Simulation summary

DFT-r2SCAN predicts that an O atom (bonded to 2 In and 1 Ga; 3.93 Å from the defect) at interstitial H (charge +1; as a hydroxyl; nearest metals Zn at 2.3 Å, Zn at 2.3 Å, Zn at 2.5 Å, In at 2.6 Å and Ga at 2.9 Å) in InGaZnO₄ in the amorphous state (remark: not checked against measurements; a learned potential made the glass; without the cell's charged background, about 0.2 eV higher per unit of positive charge; with the core hole its sign may differ) has an O 1s BE shift (initial state only) vs. mean O BE of the defect-free film of -0.23 eV and a ΔEB(O 1s, initial state) with respect to the same site in the defect-free cell of 0.10 eV.